{"compound": "tetragonal Sr-Au-Zn-In compound SrAu4ZnIn", "space_group": "No. 119", "system": "(100) surface, 7.1 Å film", "method": "PBEsol", "surface energy [J/m2]": 0.90}
{"compound": "HfW2TiO8", "space_group": "Imm2", "system": "(100) surface, 10.1 Å film", "method": "PBEsol", "surface energy [J/m2]": 0.95}
{"compound": "orthorhombic manganese cobalt silicide Mn5Co6Si", "space_group": "No. 71", "system": "(001) surface, 11.9 Å film", "method": "PBEsol", "surface energy [J/m2]": 2.92}
{"compound": "tetragonal zinc selenide ZnSe", "space_group": "No. 136", "system": "(001) surface, 12.0 Å film", "method": "PBEsol", "surface energy [J/m2]": 0.41, "experiment": "ZnSe (F-43m): surface energy = 0.6 J/m² ((110) face, fracture energy, fracture experiments)"}
{"compound": "Zr2Ti2C3", "space_group": "C2/m", "system": "(001) surface, 10.5 Å film", "method": "PET-OMat-S (machine-learned potential)", "surface energy [J/m2]": 1.65}
{"compound": "rhombohedral Sr-Pd-Ga compound SrPdGa2", "space_group": "No. 166", "system": "(11-20) surface, 6.5 Å film", "method": "PET-MAD-S 1.6 (machine-learned potential)", "surface energy [J/m2]": 0.98}
{"compound": "monoclinic strontium yttrium silver selenide SrYAgSe3", "space_group": "No. 11", "system": "(100) surface, 8.0 Å film", "method": "SevenNet-l3i5 (machine-learned potential)", "surface energy [J/m2]": 0.65}
{"compound": "Mo2IrCo", "space_group": "P4/mmm", "system": "(110) surface, 7.6 Å film", "method": "PBEsol", "surface energy [J/m2]": 3.33}
{"compound": "hexagonal U-Au compound UAu2", "space_group": "No. 191", "system": "(10-10) surface, 16.6 Å film", "method": "rVV10", "remark": "not the ground state; doubtful: it includes the strain energy of another functional's geometry", "surface energy [J/m2]": 1.53}
{"compound": "rhombohedral platinum palladium telluride PtPd2Te6", "space_group": "No. 148", "system": "(10-11) surface, 11.3 Å film", "method": "r2SCAN+SOC", "remark": "doubtful: it includes the strain energy of another functional's geometry", "surface energy [J/m2]": 0.57}
{"compound": "orthorhombic Ag-Sn compound Ag3Sn", "space_group": "No. 44", "system": "(100) surface, 4.7 Å film", "method": "MACE-MPA-0 (machine-learned potential)", "surface energy [J/m2]": 0.61}
{"compound": "orthorhombic magnesium zinc silicide Mg2ZnSi", "space_group": "No. 38", "system": "(010) surface, 7.8 Å film", "method": "PBEsol", "surface energy [J/m2]": 0.95}